r²SCAN with spin–orbit coupling run on BaMg(SO4)2 [R-3], electron carriers finished: highest power factor normalised by the relaxation time at 300 K = 7.5 ×10¹⁰ W/(m K² s), highest power factor normalised by the relaxation time at 600 K = 16 ×10¹⁰ W/(m K² s), highest power factor normalised by the relaxation time at 900 K = 24 ×10¹⁰ W/(m K² s)
HSE06 with spin–orbit coupling run on Ca6Ge2NF [Fm-3m], electron carriers finished: highest power factor normalised by the relaxation time at 300 K = 4.9 ×10¹⁰ W/(m K² s), highest power factor normalised by the relaxation time at 600 K = 13 ×10¹⁰ W/(m K² s), highest power factor normalised by the relaxation time at 900 K = 24 ×10¹⁰ W/(m K² s)
r²SCAN with spin–orbit coupling run on Be2Ge2AsP3 [C2], electron carriers (remark: The undoped crystal's own electrons and holes change the coefficient by 10 μV/K or more up to 10¹⁸ per cm³ at 900 K, and the second set's often at heavier doping and lower temperature too. Those values hang on the gap, and on giving electrons and holes the same relaxation time. r2SCAN usually makes a gap too narrow. HSE06 gives these bands a gap of 1.44 eV) finished: maximum power factor divided by relaxation time at 300 K with a Seebeck coefficient magnitude of at least 100 μV/K = 5.2 ×10¹⁰ W/(m K² s), maximum power factor divided by relaxation time at 600 K with a Seebeck coefficient magnitude of at least 100 μV/K = 20 ×10¹⁰ W/(m K² s)
r²SCAN with spin–orbit coupling run on Ru3Al2Si3 [P-1], electron carriers (remark: The undoped crystal's own electrons and holes change the coefficient by 10 μV/K or more up to 10¹⁸ per cm³ at 300 K, up to 10²⁰ at 600 K and up to 10²⁰ at 900 K, and the second set's often at heavier doping and lower temperature too. Those values, of which some even have their sign reversed, hang on the gap, and on giving electrons and holes the same relaxation time. HSE06 gives these bands a gap of 0.60 eV) finished: maximum power factor divided by relaxation time at 300 K with a Seebeck coefficient magnitude of at least 100 μV/K = 9.4 ×10¹⁰ W/(m K² s)
HSE06 with spin–orbit coupling run on aluminum trifluoride [Pm-3m], holes in the valence band finished: highest power factor normalised by the relaxation time at 300 K = 41 ×10¹⁰ W/(m K² s), highest power factor normalised by the relaxation time at 600 K = 66 ×10¹⁰ W/(m K² s), highest power factor normalised by the relaxation time at 900 K = 80 ×10¹⁰ W/(m K² s)
r²SCAN with spin–orbit coupling run on lithium tellurate [P4_122], holes in the valence band (remark: The holes are so heavy that they may hop rather than move in bands, which the calculation assumes) finished: highest power factor normalised by the relaxation time at 300 K = 7.8 ×10¹⁰ W/(m K² s), highest power factor normalised by the relaxation time at 600 K = 9.3 ×10¹⁰ W/(m K² s), highest power factor normalised by the relaxation time at 900 K = 9.0 ×10¹⁰ W/(m K² s)
HSE06 with spin–orbit coupling run on Pb7SnTe8 [Fm-3m], holes in the valence band finished: highest power factor normalised by the relaxation time at 300 K = 54 ×10¹⁰ W/(m K² s), highest power factor normalised by the relaxation time at 600 K = 90 ×10¹⁰ W/(m K² s), highest power factor normalised by the relaxation time at 900 K = 110 ×10¹⁰ W/(m K² s)
r²SCAN with spin–orbit coupling run on Mg2HgTe3 [Cc], electron carriers finished: maximum power factor divided by relaxation time at 300 K with a Seebeck coefficient magnitude of at least 100 μV/K = 1.6 ×10¹⁰ W/(m K² s), maximum power factor divided by relaxation time at 600 K with a Seebeck coefficient magnitude of at least 100 μV/K = 5.6 ×10¹⁰ W/(m K² s)
r²SCAN with spin–orbit coupling run on Mg4GeSi [P4/mmm], electrons (remark: The undoped crystal's own electrons and holes change the coefficient by 10 μV/K or more up to 10¹⁹ per cm³ at 600 K and up to 10¹⁹ at 900 K, and the second set's often at heavier doping and lower temperature too. Those values hang on the gap, and on giving electrons and holes the same relaxation time. r2SCAN usually makes a gap too narrow. HSE06 gives these bands a gap of 0.39 eV) finished: highest power factor normalised by the relaxation time at 300 K = 8.0 ×10¹⁰ W/(m K² s), highest power factor normalised by the relaxation time at 600 K = 32 ×10¹⁰ W/(m K² s), highest power factor normalised by the relaxation time at 900 K = 69 ×10¹⁰ W/(m K² s)
r²SCAN with spin–orbit coupling run on ZnSeO3 [Pnma], holes finished: highest power factor normalised by the relaxation time at 300 K = 14 ×10¹⁰ W/(m K² s), highest power factor normalised by the relaxation time at 600 K = 32 ×10¹⁰ W/(m K² s), highest power factor normalised by the relaxation time at 900 K = 40 ×10¹⁰ W/(m K² s)
HSE06 with spin–orbit coupling run on BaLaGaS4 [P21/m], electrons finished: highest power factor normalised by the relaxation time at 300 K = 3.3 ×10¹⁰ W/(m K² s), highest power factor normalised by the relaxation time at 600 K = 9.2 ×10¹⁰ W/(m K² s), highest power factor normalised by the relaxation time at 900 K = 16 ×10¹⁰ W/(m K² s)
HSE06 with spin–orbit coupling run on AgZn2AlSe4 [I-42m], holes in the valence band finished: maximum power factor divided by relaxation time at 300 K with a Seebeck coefficient magnitude of at least 100 μV/K = 9.0 ×10¹⁰ W/(m K² s)